Simulation summary

formula & space group & system & functional & remark & result \\
\hline
Zr2TiPd3GeSi2 & Imm2 & - & DFT (PBEsol) & - & hole eff. mass (directional harmonic avg.) 0.685 m0; median photon energy of the optical transitions 2.702 eV; energy of mixing ΔE$_{mix}$ (reference states: Ti$_3$Pd$_3$GeSi$_2$ and Zr$_3$Pd$_3$GeSi$_2$, both in space group Imm2) 8.790 meV per atom \\
Na4H8InBO8Cl2 & P-4m2 & - & DFT (r2SCAN) & doubtful & hole eff. mass (directional harmonic avg.) 6.648 m0 \\
Pb$_2$GeBr$_6$ & P$\bar{3}$1m & ultrathin sheet, number of layers: 4 & rVV10 & - & hole eff. mass (directional harmonic avg.) 1.302 m0 \\
BiRb$_6$AsS$_8$ & P$\bar{4}$3m & - & DFT (PBEsol) & - & hole eff. mass (directional harmonic avg.) 2.544 m0; highest phonon frequency at q = 0 for the cell used in the calculation 377.4 1/cm \\
Ca$_2$CdO$_3$ (calcium cadmium oxide) & Immm & - & OFR2 & doubtful & hole eff. mass (directional harmonic avg.) 1.173 m0 \\
Cd$_2$Li$_2$KCsO$_4$ & Cm & - & BLYP & doubtful & hole eff. mass (directional harmonic avg.) 2.628 m0 \\
SnPS$_3$ & R$\bar{3}$ & - & DFT (LDA) & - & hole eff. mass (directional harmonic avg.) 0.642 m0 \\
RuFeP$_4$ (ruthenium iron phosphide) & P2/m & - & r²SCAN+rVV10 & doubtful & hole eff. mass (directional harmonic avg.) 0.615 m0 \\
In3AlGaP5 & Pm & - & DFT (PBEsol) & - & hole eff. mass (directional harmonic avg.) 0.196 m0; energy of mixing ΔE$_{mix}$ (reference states: In$_3$Al$_2$P$_5$ and In$_3$Ga$_2$P$_5$, both in space group R3m) 0.650 meV per atom \\
In2TeSe & P-3m1 & sheet, 1 layer & TASK & - & hole eff. mass (directional harmonic avg.) 0.284 m0 \\
Ca$_3$Mg$_5$C$_{16}$ (calcium magnesium carbide) & Fmmm & - & DFT (PBEsol) & - & hole eff. mass (directional harmonic avg.) 1.333 m0 \\
CrSeI & P2$_1$/m & ultrathin sheet, number of layers: 2 & rVV10 & doubtful & hole eff. mass (directional harmonic avg.) 0.978 m0 \\